Simulation summary

Within DFT-r2SCAN, Sr3Pd4Zn4 (Immm) is found to have a closest Pd–Zn contact distance of 2.50 Å and a closest Sr–Pd contact distance of 3.30 Å.

Within DFT-r2SCAN, V2Pd8As (Immm) is found to have a closest Pd–As contact distance of 2.37 Å, a shortest Pd–Pd distance of 2.66 Å and a closest V–Pd contact distance of 2.69 Å.

Within DFT-r2SCAN, ScZr2N3 (P-3m1) is found to have a closest Sc–N contact distance of 2.27 Å and a closest Zr–N contact distance of 2.28 Å.

W2OF8 (P1) was studied in r²SCAN+U+rVV10, where its closest W–F contact distance equals 1.83 Å and its closest W–O contact distance equals 1.86 Å.

Within DFT-r2SCAN, Hf3Ti (Pmm2) is found to have a closest Hf–Ti contact distance of 3.05 Å and a shortest Hf–Hf distance of 3.07 Å.

Within r²SCAN+rVV10, KBaNbS4 (Pnma) is found to have a closest Nb–S contact distance of 2.25 Å, a closest Ba–S contact distance of 3.18 Å and a closest K–S contact distance of 3.20 Å.

TcOF4 (P63/m) was studied in r²SCAN+rVV10, where its closest Tc–O contact distance equals 1.62 Å and its closest Tc–F contact distance equals 1.82 Å.

Ca5AuZn4 (P4/mmm) was studied in DFT-r2SCAN, where its closest Ca–Au contact distance equals 3.13 Å and its closest Ca–Zn contact distance equals 3.14 Å.